{"formula": "molybdenum tetraboride(110) surface", "sg": "No. 71", "case": "thickness t = 5.1 Å", "xc": "PBE", "electron work function [eV]": 4.9}